DFT results

When a C atom (bonded to 3 H and N; one of 8 alike) of intact adsorbed Sn(NMe2)4 on clean (110) surface of NiAl (coverage 1.08 per nm²) is calculated with RPBE ΔSCF on r2SCAN+rVV10 geometries (remark: its lab check passed, but had no case like this; partly dissociated, with a bond stretched by over 18%), the core-level C 1s binding energy (from the Fermi level, calibrated to one measured line) is 285.16 eV.

We ran RPBE ΔSCF on r2SCAN+rVV10 geometries on a C atom (bonded to 3 F and C) of intact adsorbed CF3COOH on bare Ru(0001) (coverage 0.99 per nm²) (remark: its lab check passed, but had no case like this) and found that its core-level C 1s binding energy (from the Fermi level, calibrated to one measured line) is 290.86 eV.

We ran r2SCAN ΔSCF on r2SCAN+rVV10 geometries on a C atom (bonded to H, N and C; one of 2 alike) of gaseous 1,4-di-tert-butyl-1,4-diazabutadiene (tBu-dad) (isolated molecule) and found that its core-level C 1s binding energy (from the vacuum level, calibrated to one measured line) is 291.14 eV, its core-level C 1s binding-energy shift (relative to C bonded to 4 H in gaseous CH4) is 0.30 eV, its initial-state part of the C 1s shift (relative to C bonded to 4 H in gaseous CH4) is 1.60 eV and its final-state (screening) part of the C 1s shift (relative to C bonded to 4 H in gaseous CH4) is -1.30 eV.

We ran HSE06 ΔSCF on r2SCAN+rVV10 geometries on a C atom (bonded to 3 H and F) of intact adsorbed CH3F on a-Al2O3 with OH coverage of 7.2 nm⁻² (coverage 0.90 per nm²) (remark: its lab check passed, but had no case like this; one small patch, and a learned potential made the glass; the surface is metastable, as it has a lower form; less sure, as electrons probably drifted into a level that the hole pulls down) and found that its core-level C 1s binding energy (from the vacuum level of the adsorbate-free surface, calibrated to one measured line) is 293.36 eV.

When a C atom (in C2H6Al; bonded to 3 H and Al) of the adsorbed product of the step AlMe3 → AlMe2* + Me* on bare (110)-oriented molybdenum surface (coverage 0.89 per nm²) is calculated with RPBE ΔSCF on r2SCAN+rVV10 geometries (remark: its lab check passed, but had no case like this; the product may have lower forms), the core-level C 1s binding energy (from the Fermi level, calibrated to one measured line) is 283.40 eV.

We ran PBEsol ΔSCF on r2SCAN+rVV10 geometries on a C atom (bonded to 2 C and O, and to Ta of the surface) of intact adsorbed hexafluoroacetylacetone (enol) on clean, distorted cubic TaN(100) surface (coverage 0.65 per nm²) (remark: its lab check passed, but had no case like this; the thin slab distorts; the surface is metastable, as it has a lower form; the slab is probably too thin, so it may be 0.4 eV off) and found that its core-level C 1s binding energy (from the Fermi level, calibrated to one measured line) is 286.39 eV.

When a C atom (bonded to O and 2 C; C-O 1.31 Å, C-C 1.38 to 1.49 Å) of gaseous acetylacetone (enol) (Hacac) (isolated molecule) is calculated with HSE06 ΔSCF on r2SCAN+rVV10 geometries, the core-level C 1s binding energy (from the vacuum level, calibrated to one measured line) is 293.01 eV and the core-level C 1s binding-energy shift (relative to C bonded to 4 H in gaseous CH4) is 2.17 eV.

We ran r2SCAN ΔSCF on r2SCAN+rVV10 geometries on a C atom (in C5H9N2, which has no bond to the surface; bonded to H and 2 N) of reacted 1,3-dimethylimidazol-2-ylidene (turned into C5H9N2 (with H from the slab, with no bond to the surface)) on α-cristobalite SiO2(101) with 4.9 single silanols per nm² (coverage 0.61 per nm²) (remark: its lab check passed, but had no case like this; other products may be lower) and found that its core-level C 1s binding energy (from the vacuum level of the adsorbate-free surface, calibrated to one measured line) is 292.99 eV.

When a C atom (bonded to 3 H and N; one of 4 alike) of gaseous bis(1-dimethylamino-2-propoxo)nickel (Ni(dmap)2) (isolated molecule) is calculated with RPBE ΔSCF on r2SCAN+rVV10 geometries (remark: its lab check passed, but lacked some of these elements), the core-level C 1s binding energy (from the vacuum level, calibrated to one measured line) is 290.94 eV and the core-level C 1s binding-energy shift (relative to C bonded to 4 H in gaseous CH4) is 0.10 eV.

When a C atom (bonded to 3 H and O; one of 2 alike) of gaseous dimethyl ether (Me2O) (isolated molecule) is calculated with PBEsol ΔSCF on r2SCAN+rVV10 geometries, the core-level C 1s binding energy (from the vacuum level, calibrated to one measured line) is 292.22 eV and the core-level C 1s binding-energy shift (relative to C bonded to 4 H in gaseous CH4) is 1.38 eV.

We ran r2SCAN ΔSCF on r2SCAN+rVV10 geometries on a C atom (in C5H7O2; bonded to O and 2 C, and to N of the surface) of reacted acetylacetone (enol) (split into C5H7O2 (on Al and N) and H (on N)) on bare AlN(10-10) (coverage 1.08 per nm²) (remark: its lab check passed, but had no case like this; other products may be lower) and found that its core-level C 1s binding energy (from the vacuum level of the adsorbate-free surface, calibrated to one measured line) is 291.55 eV.

When a C atom (bonded to H, 2 C and Ru, and to Hf of the surface) of intact adsorbed Ru(EtCp)2 on pristine monoclinic HfO2(-111) (coverage 0.76 per nm²) is calculated with HSE06 ΔSCF on r2SCAN+rVV10 geometries (remark: its lab check passed, but had no case like this), the core-level C 1s binding energy (from the vacuum level of the adsorbate-free surface, calibrated to one measured line) is 289.83 eV.

We ran PBEsol ΔSCF on r2SCAN+rVV10 geometries on a C atom (bonded to H, N and 2 C; C-N 1.47 Å, C-C 1.52 to 1.53 Å) of gaseous N,N'-diisopropyl-N'',N''-dimethylguanidine (Hguan) (isolated molecule) and found that its core-level C 1s binding energy (from the vacuum level, calibrated to one measured line) is 291.52 eV and its core-level C 1s binding-energy shift (relative to C bonded to 4 H in gaseous CH4) is 0.68 eV.

We ran PBEsol ΔSCF on r2SCAN+rVV10 geometries on a C atom (in C14H17Ru; bonded to 3 C and Ru; one of 2 alike) of the adsorbed product of the step Ru(EtCp)2 → C14H17Ru* + H* (Ru(EtCp)2 dissociates at a C-H bond of an ethyl's CH3) on Ir(111), with a quarter layer of O in fcc hollows (2×2) (coverage 0.98 per nm²) (remark: its lab check passed, but had no case like this; the product may have lower forms) and found that its core-level C 1s binding energy (from the Fermi level, calibrated to one measured line) is 284.25 eV.

We ran PBEsol ΔSCF on r2SCAN+rVV10 geometries on a C atom (in C2H5S; bonded to 2 H, C and S) of reacted EtSH (split into C2H5S (on Zn) and H (on O)) on bare, unpassivated amorphous InGaZnO4 (coverage 0.86 per nm²) (remark: its lab check passed, but had no case like this; one small patch, and a learned potential made the glass; other products may be lower) and found that its core-level C 1s binding energy (from the vacuum level of the adsorbate-free surface, calibrated to one measured line) is 291.05 eV.

We ran r2SCAN ΔSCF on r2SCAN+rVV10 geometries on a C atom (bonded to 3 H and C) of intact adsorbed EtSH on bare NiSi(010), in the setting Pnma, whose b is the shortest axis (coverage 0.89 per nm²) (remark: its lab check passed, but had no case like this; the thin slab distorts; the surface is metastable, as it has a lower form; at best metastable, as a reacted form is lower; the hole is probably overscreened in this small cell) and found that its core-level C 1s binding energy (from the Fermi level, calibrated to one measured line) is 285.17 eV.